Computed values

h-BN in P63/mmc, B on N's site next to C on N's site, at the measured lattice, charge -1 / r²SCAN / Bader charge of one B atom 1.0 Å from the defect center: 1.25 e / Bader charge of one B atom 1.2 Å from the defect center: 0.67 e / Bader charge of one B atom 1.9 Å from the defect center: 2.12 e / Bader charge of one B atom 2.0 Å from the defect center: 1.00 e / average Bader charge of 2 N atoms 2.3 Å from the defect center: -2.23 e / Bader charge of one B atom 2.6 Å from the defect center: 2.09 e